{"compound": "dissociation of [WO₂F₂(OH)(H₂O)]⁻ into [WO₂F₂(OH)₂]²⁻ and H⁺ in water", "method": "r²SCAN-D4/SMD//B3LYP-D4 with 12 explicit outer waters", "remark": "the same calculation in ωB97M-V/SMD missed its lab check; the method's mean absolute error on like measurements is 2.6 log units; a structure keeps a stray imaginary mode", "pKa (25 °C)": 5.0}
{"compound": "acid ionization [Zr(H₃SiO₄)(OH)₃(H₂O)₂](aq) ⇌ H⁺(aq) + [Zr(H₃SiO₄)(OH)₄(H₂O)]⁻(aq)", "system": "ligand, in any protonation state: silicate", "method": "ωB97M-V/SMD//B3LYP-D4 with 12 explicit outer waters plus a DLPNO-CCSD(T) correction found without them", "remark": "the same calculation in ωB97M-V/SMD missed its lab check; the method's mean absolute error on like measurements is 1.9 log units", "pKa (25 °C)": 11.2}
{"compound": "formation of neutral [Pd(NO₃)(OH)(H₂O)₂] and H⁺ from the [Pd(NO₃)(H₂O)₃]⁺ cation in water", "system": "ligand, in any protonation state: nitrate", "method": "LC-ωPBE-D3(BJ)/SMD//B3LYP-D4 with no outer waters and a literature proton hydration energy", "remark": "the same calculation in ωB97M-V/SMD missed its lab check; the method's mean absolute error on like measurements is 4.1 log units", "pKa (25 °C)": 2.9}
{"compound": "addition of H₂O to [VO₂Cl₂]⁻ with loss of H⁺ to form [VO₂Cl₂(OH)]²⁻ in aqueous media", "method": "DLPNO-CCSD(T)/CBS//B3LYP-D4 plus ωB97M-V/SMD solvation with no outer waters and a literature proton hydration energy", "remark": "the same calculation in ωB97M-V/SMD missed its lab check; the method's mean absolute error on like measurements is 4.4 log units; a large T1 diagnostic", "pKa (25 °C)": 14.1}